DFT-PBEsol run on hcp Li finished: lattice constant a = 3.052 Å, lattice constant c = 4.975 Å, density = 0.574 g/cm³, mean distance to the nearest neighbour = 3.048 Å, mean distance from Li to its 12 nearest neighbours = 3.050 Å; vs experiment: a = 3.111 Å (β (A3, hcp), below 78 K), density 0.544 g/cm³ (hcp, 78 K, X-ray diffraction)
DFT (r2SCAN) run on VW₂, slab model of the (001) surface, around 13 Å thick, {110} surface in the parent cubic setting, substitutional Re on the outermost W sites finished: work function = 4.70 eV
DFT-PBEsol run on alpha-cristobalite GaPO₄(110) surface, 9.9-Å-thick slab finished: ionization energy = 8.12 eV
PET-OMat-S (machine-learned potential) run on InGaAl₂SbAs₃ [#6] finished: bulk modulus = 54 GPa